Q: What does r2SCAN meta-GGA give for MnCoRuGe [F-43m]?
A: The manganese 3d occupation number per atom is 5.6, the occupied Mn 3d band center relative to the Fermi level is -2.94 eV, the cobalt 3d occupation number per atom is 7.9, the occupied Co 3d band center relative to the Fermi level is -2.36 eV, the ruthenium 4d occupation number per atom is 7.6 and the occupied Ru 4d band center relative to the Fermi level is -2.99 eV.

Q: What does r2SCAN+U give for Li2TlCoO4 [I-42m]?
A: The oxygen 2p occupation number per atom is 5.1 and the normalized first moment of the occupied O 2p projected density of states about the VBM is -2.55 eV.

Task: estimate the r2SCAN+rVV10 result for AuMnTe2 [P21/m].
Answer: tellurium 5p occupation number per atom 4.5 and occupied Te 5p band center relative to the Fermi level -3.07 eV

Q: What does r2SCAN meta-GGA give for YCo4As2 [P42/mnm]?
A: The yttrium 4d occupation number per atom is 2.4, the cobalt 3d occupation number per atom is 7.8, the occupied Co 3d band center relative to the Fermi level is -2.23 eV, the arsenic 4s occupation number per atom is 1.5, the occupied As 4s band center relative to the Fermi level is -12.30 eV and the arsenic 4p occupation number per atom is 3.9.

Task: estimate the r2SCAN+U+rVV10 result for CoAs4F18 [P21/c].
Answer: fluorine 2p occupation number per atom 5.5 and normalized first moment of the occupied F 2p projected density of states about the VBM -3.41 eV

Q: What does r2SCAN+rVV10 give for C7H9NO [P21/c]?
A: The carbon 2p occupation number per atom is 2.8, the normalized first moment of the occupied C 2p projected density of states about the VBM is -5.34 eV, the hydrogen 1s occupation number per atom is 0.6, the normalized first moment of the occupied H 1s projected density of states about the VBM is -6.44 eV, the oxygen 2p occupation number per atom is 4.7 and the normalized first moment of the occupied O 2p projected density of states about the VBM is -5.49 eV.

Q: What does r2SCAN meta-GGA give for NiVZr2 [P4/mmm]?
A: The zirconium 4d occupation number per atom is 3.2, the occupied Zr 4d band center relative to the Fermi level is -2.16 eV, the vanadium 3d occupation number per atom is 3.8, the occupied V 3d band center relative to the Fermi level is -1.79 eV, the nickel 3d occupation number per atom is 8.8 and the occupied Ni 3d band center relative to the Fermi level is -2.30 eV.

Task: estimate the r2SCAN+rVV10 result for C11H10Cl2N4OZn [Fdd2].
Answer: zinc 3d occupation number per atom 10, normalized first moment of the occupied Zn 3d projected density of states about the VBM -5.16 eV, carbon 2p occupation number per atom 2.7, normalized first moment of the occupied C 2p projected density of states about the VBM -5.11 eV, oxygen 2p occupation number per atom 4.7 and normalized first moment of the occupied O 2p projected density of states about the VBM -2.77 eV

Q: What does r2SCAN meta-GGA give for Sc2CS [P63/mmc]?
A: The scandium 3d occupation number per atom is 1.7, the carbon 2p occupation number per atom is 3.6, the occupied C 2p band center relative to the Fermi level is -1.66 eV, the sulfur 3p occupation number per atom is 4.8 and the occupied S 3p band center relative to the Fermi level is -3.80 eV.

Q: What does r2SCAN meta-GGA give for LaPt4In [F-43m]?
A: The indium 5s occupation number per atom is 1.3, the occupied In 5s band center relative to the Fermi level is -5.36 eV, the indium 5p occupation number per atom is 1.7 and the occupied In 5p band center relative to the Fermi level is -4.07 eV.

Task: estimate the r2SCAN meta-GGA result for BaPd2As2 [I4/mmm].
Answer: arsenic 4p occupation number per atom 3.8 and occupied As 4p band center relative to the Fermi level -3.31 eV

Q: What does r2SCAN meta-GGA give for CrTiP [P-62m]?
A: The titanium 3d occupation number per atom is 3.0, the occupied Ti 3d band center relative to the Fermi level is -2.41 eV, the chromium 3d occupation number per atom is 5.4, the occupied Cr 3d band center relative to the Fermi level is -1.85 eV, the phosphorus 3p occupation number per atom is 3.7 and the occupied P 3p band center relative to the Fermi level is -4.87 eV.